DFT results

* orthorhombic Re₁₃Fe₃ in No. 38: vdW-DF2 net magnetization 0.13 Bohr magnetons per atom
* orthorhombic SiAs in No. 58, external pressure of 8 GPa: PBEsol+D3(BJ) volume per atom 17.6 A^3/atom
* triclinic C₁₈H₁₈Br₂N₂O₂ in No. 2: PET-MAD-S 1.6+D3(BJ) (machine-learned potential) lowest ω_opt(Γ) (< 0 if imaginary) 27.73 1/cm
* rhombohedral Sc₄AuAg₂Cd in No. 166: r2SCAN+SOC formation energy -0.47 eV per atom
* trigonal VW₃Se₅Te₃ in No. 156: TM electronic DOS in a window of about ±0.4 eV centered on the Fermi energy 0.540 states/eV per atom, spin polarisation in the vicinity of the Fermi level 14.54 %, largest single-site spin moment (m_max) 1.116 Bohr magnetons
* orthorhombic In₃Ga₂P₂As₃ in No. 44, (010)-plane biaxial strain: -3.6%: DFT (r2SCAN) volume per atom 23.9 A^3/atom
* orthorhombic TaW₃ in No. 71: DFT (r2SCAN) volume per atom 16.4 A^3/atom
* Mn2Mo2Cr3Ru in Pmmm, at 9 GPa: PBEsol+DMFT largest persistent d-electron local moment in the paramagnet 2.607 Bohr magnetons, largest unscreened (instantaneous) d-shell local moment 3.047 Bohr magnetons
* tetragonal Sc₅MnPd₄ in No. 123: MS0 net magnetization 0.35 Bohr magnetons per atom
* Ir4Mn in C2/m: DFT (r2SCAN) net magnetization 0.00 Bohr magnetons per atom
* trigonal ordered HfSe₁.₇₅Te₀.₂₅ in No. 156, fixed Pt₄Se₇Te cell: rVV10 electronic DOS in a window of about ±0.4 eV centered on the Fermi energy 0.211 states/eV per atom
* tetragonal Ni₄AgAl₅ in No. 123: DFT (r2SCAN) formation energy -0.56 eV per atom
* cubic NaSrPbNbO₆ in No. 216: HSE06+BSE real part of the complex refractive index at 589 nm with excitonic effects 2.288
* GdAgOS in P4/nmm: DFT (r2SCAN) volume per atom 17.4 A^3/atom
* hexagonal SrNiO₃: vdW-DF directionally averaged hole effective mass (harmonic mean) 3.649 mₑ
* m-Nb₁₂O₂₉: r2SCAN+SOC electronic DOS in a window of about ±0.4 eV centered on the Fermi energy 0.178 states/eV per atom